Simulation summary

TiIrCuAl (F-43m), (110) surface, 8.5 Å film by vdW-DF-cx (remark: doubtful: it includes the strain energy of another functional's geometry) => surface energy 2.28 J/m2
B1 Ca3 Ir2 (C2/c, #15), Ca_Ir (q = 0) center, pure-element reservoirs, 24-atom supercell by r2SCAN-L (remark: doubtful: it includes the strain energy of another functional's geometry) => formation energy 3.27 eV
Ga1 In1 S2 (P21/m, #11), (010)-oriented surface, 9.2-Å-thick slab by r2SCAN+rVV10 => surface energy 0.40 J/m2
In1 P1 (P42/mnm, #136), (100)-oriented surface, 7.2-Å-thick slab by r2SCAN+D3(BJ)-ATM => electron affinity 3.87 eV; vs experiment: In1 P1 (F-43m): electron affinity 4.3 eV ((100) face, cleaned and annealed surface, UV photoemission)
Cs1 Gd1 Te4 (P4/nbm, #125) by GGA-PBEsol => net magnetic moment 1.16 μB/atom
In1 Sc1 Te3 (Cmc21, #36) by rVV10 => bulk modulus 27 GPa
Ag1 As2 Li1 Ra1 (F222, #22) by HSE => volume 23.6 Å³/atom
Ag3 C6 K1 Rb2 (C2/m, #12) by r²SCAN => formation energy 0.26 eV/atom
La3 Mo1 O6 (R-3, #148), H_i (q = 0) center, 40-atom simulation cell by GGA-PBEsol (remark: not the ground state; doubtful: two programs disagree under PBEsol) => net spin moment of the cell 11 μB
zinc-blende GaSb (F-43m), Ir substituting for Ga, 1 in 16 by OFR2 (remark: doubtful: it includes the strain energy of another functional's geometry) => substitution energy 1.76 eV
Ag2 S3 Sb1 (Imm2, #44), (010)-oriented surface, 11.8-Å-thick slab by HSE (remark: doubtful: the cell's symmetry or starting geometry may have kept it from a lower structure) => density of states within about 0.2 eV of the Fermi level 0.076 states/eV per atom
Ga3 Mn1 Y2 (P63/mmc, #194) by PET-OMat-S (machine-learned potential) => elastic constant C44 45.46 GPa, Poisson's ratio (Hill average) 0.232